* monoclinic HfO2 (space group P21/c), C on O's site next to Nb on Hf's site, charge 0, spin 1/2, on the O site with 4 Hf at a mean 2.20 Å, about C1 symmetry, nucleus: O with 3 Hf at 2.04 to 2.15 Å, 2.9 Å from the atom with the most spin: PBEsol on HSE06 geometries (remark: this charge is never the stable one) isotropic ¹⁷O hyperfine constant A_iso -6.35 MHz, A_dip(¹⁷O) (A∥ = A_iso + 2A_dip) -4.36 MHz, nuclear quadrupole coupling constant of ¹⁷O -0.54 MHz, net unpaired spin inside the atomic Voronoi polyhedron 0.031 electrons